Formula; Theory; Remark; Computed insulator gap [eV]
a-Ti0.9B0.1O1.42N0.35/GaN interface; dielectric-dependent PBE0; a learned potential made the glass; 3.515
a-HfO2/Ge interface; dielectric-dependent PBE0; "a learned potential made the glass; this method failed its lab check"; 6.233
a-AlYO3/GaN interface; dielectric-dependent PBE0; a learned potential made the glass; 6.418
a-Ta0.9Pr0.1O2.4/Si interface; dielectric-dependent PBE0; "a learned potential made the glass; this method failed its lab check; 4f levels left out"; 5.580
a-Sr0.8Zr0.2O1.2/GaN interface; dielectric-dependent PBE0; a learned potential made the glass; 4.794
amorphous Zr0.6Y0.4O1.8 on 4H-SiC; dielectric-dependent PBE0; a learned potential made the glass; 5.690
amorphous Sr0.7Ta0.3O1.45 on GaN; dielectric-dependent PBE0; a learned potential made the glass; 5.495
a-Si0.8Hf0.2O2/ML WSe2 interface; dielectric-dependent PBE0; "a learned potential made the glass; this method failed its lab check"; 8.956